Simulation summary

Task: estimate the r²SCAN result for Ta2NbMo8 (C2/m).
Answer: elastic modulus c11 439 GPa, elastic modulus c12 154 GPa, elastic modulus c13 163 GPa, elastic modulus c22 448 GPa, elastic modulus c23 155 GPa and elastic modulus c33 438 GPa

Q: What does r²SCAN give for LaNiP (P63/mmc)?
A: The elastic modulus c11 is 192 GPa, the elastic modulus c12 is 90.9 GPa, the elastic modulus c13 is 78.3 GPa, the elastic modulus c33 is 157 GPa and the elastic modulus c44 is 53.8 GPa.

Task: estimate the r2SCAN+U result for farringtonite-type Co3(PO4)2 (P2_1/c).
Answer: elastic modulus c11 190 GPa, elastic modulus c12 86.9 GPa, elastic modulus c13 69.6 GPa, elastic modulus c22 138 GPa, elastic modulus c23 48.7 GPa and elastic modulus c33 106 GPa

Task: estimate the r²SCAN result for CrP2 (C2/m).
Answer: elastic modulus c46 25.3 GPa

Task: estimate the r²SCAN result for La2FeAl (Cm).
Answer: elastic modulus c11 94.5 GPa, elastic modulus c12 27.5 GPa, elastic modulus c13 17.3 GPa, elastic modulus c22 48.8 GPa, elastic modulus c23 12.8 GPa and elastic modulus c33 32.0 GPa

Q: What does r2SCAN+U give for Ti2O2F3 (Cc)?
A: The elastic modulus c44 is 107 GPa, the elastic modulus c55 is 35.4 GPa, the elastic modulus c66 is 36.8 GPa, the elastic modulus c15 is 6.0 GPa, the elastic modulus c25 is -16.5 GPa and the elastic modulus c35 is -22.7 GPa.

Q: What does r²SCAN give for Cu2ZrTe2S (C2/m)?
A: The elastic modulus c46 is 1.4 GPa.

Task: estimate the r²SCAN result for Sc4ZrO (C2/c).
Answer: elastic modulus c44 47.4 GPa, elastic modulus c55 52.8 GPa, elastic modulus c66 49.2 GPa, elastic modulus c15 4.6 GPa, elastic modulus c25 6.0 GPa and elastic modulus c35 -3.4 GPa

Q: What does r2SCAN+rVV10 give for Ba2NbS4 (I4/mmm)?
A: The elastic modulus c11 is 143 GPa, the elastic modulus c12 is 37.7 GPa, the elastic modulus c13 is 34.8 GPa, the elastic modulus c33 is 116 GPa, the elastic modulus c44 is 24.1 GPa and the elastic modulus c66 is 33.9 GPa.

Q: What does r²SCAN give for layered antiperovskite Li7O2Br3 (I4/mmm)?
A: The elastic modulus c11 is 80.4 GPa, the elastic modulus c12 is 25.2 GPa, the elastic modulus c13 is 24.8 GPa, the elastic modulus c33 is 51.6 GPa, the elastic modulus c44 is 30.1 GPa and the elastic modulus c66 is 38.1 GPa.

Q: What does r²SCAN give for MnPd5As (P4/mmm)?
A: The elastic modulus c11 is 223 GPa, the elastic modulus c12 is 136 GPa, the elastic modulus c13 is 124 GPa, the elastic modulus c33 is 225 GPa, the elastic modulus c44 is 69.3 GPa and the elastic modulus c66 is 82.1 GPa.

Task: estimate the r²SCAN result for ScMg2Au (Cmcm).
Answer: elastic modulus c44 30.8 GPa, elastic modulus c55 58.6 GPa and elastic modulus c66 41.8 GPa